Simulation summary

## oxidation of the Si-Si linkage in Si(OH)3-SiH3 (a molecular model of silicon) in aqueous media with H2O2 as the oxidant, 1 further explicit water, etchant at 1 mol/L, an alternative to the lowest path found, one-step oxidation
ωB97M-V/C-PCM//B3LYP-D4 results
remark: this method missed its lab check; probably too high, as this functional overestimates saddles with a long O-O bond
ΔG‡(25 °C, largest rise from reactants or any earlier minimum): 138.6 kJ mol⁻¹